Calculated properties

Q: What does PBEsol give for tetragonal Nb$_{2}$Ge in P4/nmm?
A: The (ρλ)_c is 16.64 10⁻¹⁶ Ω m².

Q: What does r2SCAN give for trigonal Pt$_{2}$Zn$_{2}$Ga in P$\bar{3}$m1?
A: The (ρλ)_c is 11.88 10⁻¹⁶ Ω m².

Task: estimate the r2SCAN result for LaNi2Ge in R-3m.
Answer: (ρλ)_c 31.29 10⁻¹⁶ Ω m²

Q: What does r2SCAN give for tetragonal Rh$_{2}$GaB$_{2}$ in I4/mmm?
A: The (ρλ)_c is 38.26 10⁻¹⁶ Ω m².

Task: estimate the PBEsol result for NbAlC in P4/nmm.
Answer: (ρλ)_c 15.64 10⁻¹⁶ Ω m²

Task: estimate the PBEsol result for tetragonal Hf$_{2}$SiP$_{3}$ in P$\bar{4}$m2.
Answer: (ρλ)_c 73.16 10⁻¹⁶ Ω m²

Task: estimate the PBEsol result for PtAl5 in P-3m1.
Answer: (ρλ)_c 7.732 10⁻¹⁶ Ω m²

Task: estimate the r2SCAN result for rhombohedral Lu$_{2}$Ir$_{3}$Ga in R$\bar{3}$m.
Answer: (ρλ)_c 9.153 10⁻¹⁶ Ω m²

Q: What does r2SCAN give for tetragonal LuPd$_{2}$Ge$_{2}$ in I4/mmm?
A: The (ρλ)_c is 7.583 10⁻¹⁶ Ω m².

Task: estimate the PBEsol result for tetragonal Zr$_{3}$AgZn$_{2}$ in P4/mmm.
Answer: (ρλ)_c 20.77 10⁻¹⁶ Ω m²

Task: estimate the PBEsol result for SrCa2Si in P4/mmm.
Answer: (ρλ)_c 15.88 10⁻¹⁶ Ω m²

Q: What does r2SCAN give for tetragonal ordered Hf$_{0.5}$Ti$_{1.5}$P in I4mm?
A: The (ρλ)_c is 43.30 10⁻¹⁶ Ω m².

Task: estimate the r2SCAN result for tetragonal MgV$_{2}$Rh$_{3}$ in P4/mmm.
Answer: (ρλ)_c 12.12 10⁻¹⁶ Ω m²

Q: What does r2SCAN give for trigonal Ga$_{3}$SbTe$_{2}$ in P$\bar{3}$m1?
A: The (ρλ)_c is 14.89 10⁻¹⁶ Ω m².

Q: What does r2SCAN give for trigonal Pd$_{3}$MgCu$_{2}$ in P$\bar{3}$m1 (on the lattice of Pd3AgCu2)?
A: The (ρλ)_c is 13.01 10⁻¹⁶ Ω m².

Q: What does r2SCAN give for tetragonal ScHfAl in P4/nmm (on the lattice of ScHfSn)?
A: The (ρλ)_c is 30.37 10⁻¹⁶ Ω m².